DFT results

* tetragonal ZnRh5W4 [No. 123], (101)-oriented surface, 10.9 Å thick film: HSEsol density of states within about 0.2 eV of the Fermi level 0.538 states/eV per atom
* orthorhombic AgY2Se [No. 63], (110)-oriented surface, 11.7 Å thick film: HSEsol density of states within about 0.2 eV of the Fermi level 0.540 states/eV per atom
* orthorhombic WUC2 [No. 62], (100)-oriented surface, 11.2 Å thick film: DFT-r2SCAN density of states within about 0.2 eV of the Fermi level 1.030 states/eV per atom
* monoclinic NbTi2C [No. 12], (110)-oriented surface, 10.3 Å thick film: r2SCAN+rVV10 density of states within about 0.2 eV of the Fermi level 0.919 states/eV per atom
* fcc Ir [Fm-3m], (311) surface, 6.9 Å film: DFT-PBEsol density of states within about 0.2 eV of the Fermi level 1.271 states/eV per atom
* orthorhombic Zr4N [No. 64], (110)-oriented surface, 8.4 Å thick film: MS-B86bl density of states within about 0.2 eV of the Fermi level 1.091 states/eV per atom
* IrLaGe, film with its surfaces parallel to the (001) planes, film thickness ~10 Å, plane indexed on the ordered lattice: MS1 density of states within about 0.2 eV of the Fermi level 0.589 states/eV per atom
* Sc2RuBi [P4/mmm], (110) surface, 6.9 Å film: DFT (LDA) (remark: doubtful) density of states within about 0.2 eV of the Fermi level 0.775 states/eV per atom
* hexagonal RuTaGe [No. 187], (11-20)-oriented surface, 6.4 Å thick film: DFT-PBEsol density of states within about 0.2 eV of the Fermi level 0.903 states/eV per atom
* Co2Si3 [P-3m1]: DFT-HSE06 density of states within about 0.2 eV of the Fermi level 0.216 states/eV per atom
* tetragonal AgZr2Sc2 [No. 139], (110)-oriented surface, 6.7 Å thick film: v2-sregTM density of states within about 0.2 eV of the Fermi level 1.270 states/eV per atom
* tetragonal Mo4V3 [No. 139], (100)-oriented surface, 4.6 Å thick film: DFT-HSE06 density of states within about 0.2 eV of the Fermi level 0.726 states/eV per atom
* tetragonal In3HfSc2 [No. 123]: rev-vdW-DF2 density of states within about 0.2 eV of the Fermi level 0.973 states/eV per atom
* orthorhombic WNbTaSi6 [No. 42], (100)-oriented surface, 9.2 Å thick film: r2SCAN+D3(BJ)-ATM+SOC density of states within about 0.2 eV of the Fermi level 0.349 states/eV per atom
* Ge2SbTe4 [C2/m], (110) surface, 7.8 Å film: DFT-r2SCAN density of states within about 0.2 eV of the Fermi level 0.463 states/eV per atom
* trigonal Zr3Hf2N4 [No. 164], (10-11)-oriented surface, 10.9 Å thick film: TM density of states within about 0.2 eV of the Fermi level 0.442 states/eV per atom
* tetragonal NiCeSb2 [No. 129], (101)-oriented surface, 11.8 Å thick film: DFT-PBEsol density of states within about 0.2 eV of the Fermi level 1.903 states/eV per atom
* Ba4Rh2AuZn [P-6m2], (11-20) surface, 9.0 Å film: DFT-PBEsol density of states within about 0.2 eV of the Fermi level 0.658 states/eV per atom
* Ti2ZnN [P63/mmc], (10-10) surface, 12.9 Å film: DFT-HSE06 density of states within about 0.2 eV of the Fermi level 0.414 states/eV per atom
* tetragonal Ir2Zr [No. 141], (001)-oriented surface, 12.3 Å thick film: DFT-PBEsol density of states within about 0.2 eV of the Fermi level 0.779 states/eV per atom
* tetragonal Al3GaLa [No. 107], (100)-oriented surface, 8.5 Å thick film: r2SCAN+rVV10+SOC density of states within about 0.2 eV of the Fermi level 0.428 states/eV per atom
* hexagonal Fe3Zr2Si [No. 194], (10-10)-oriented surface, 4.3 Å thick film: HISS density of states within about 0.2 eV of the Fermi level 0.336 states/eV per atom, spin polarisation near the Fermi level 24.90 %, largest spin moment on one atom 2.911 μB
* cubic Zn2AuTi [No. 225]: SG4 density of states within about 0.2 eV of the Fermi level 0.781 states/eV per atom, mean Fermi velocity 2.635 10⁵ m/s
* tetragonal RhIr2Cr [No. 139], (100)-oriented surface, 3.8 Å thick film: DFT-r2SCAN (remark: doubtful) density of states within about 0.2 eV of the Fermi level 1.236 states/eV per atom, spin polarisation near the Fermi level 32.31 %, largest spin moment on one atom 2.260 μB